Calculated properties

[HSE06-D3(BJ)//r2SCAN+rVV10 with a ωB97M-V cluster correction] α-cristobalite SiO2(101) with 4.9 single silanols per nm², reaction O-H* + In(acac)3 → O-In(acac)2* + Hacac (first ligand exchange), 1.63 nm² cell (remark: r2SCAN+rVV10 missed its lab check on barriers; a higher saddle may lie on the way): energy barrier relative to the adsorbed reactants = 0.38 eV, relative energy of the TS (separated reactants = 0) = -1.19 eV, activation barrier for the reverse reaction, starting from the adsorbed products = 0.33 eV, overall Ea (max. rise from any state to a later state, incl. desorption) = 0.99 eV